DFT (r2SCAN) predicts that CoAlO3 (space group Pna21) has a shear modulus of elasticity of 172 GPa and an elastic modulus of 426 GPa. DFT (r2SCAN) predicts that monoclinic Ba4Ta2S9 (space group C2/c) has a shear modulus of elasticity of 19 GPa and an elastic modulus of 49 GPa. DFT (r2SCAN) predicts that TiV2Au2C2 (space group R-3m) has a shear modulus of elasticity of 85 GPa and an elastic modulus of 221 GPa. DFT (r2SCAN) predicts that ScHf5N4 (space group C2/m) has a shear modulus of elasticity of 118 GPa and an elastic modulus of 297 GPa.